Calculated properties

AgAuMgBa (R3m) | GGA-PBEsol | Debye temperature Θ_D from the average sound velocity: 184.1 K
ScZr3N4 (Cmmm) | GGA-PBEsol | Debye temperature Θ_D from the average sound velocity: 731.1 K
Ga5BP6 (Pmm2) | PET-OMAD-S+D3(BJ) (machine-learned potential) | Debye temperature Θ_D from the average sound velocity: 444.5 K
SrRa2S3 (Immm) | GGA-PBEsol | Debye temperature Θ_D from the average sound velocity: 223.9 K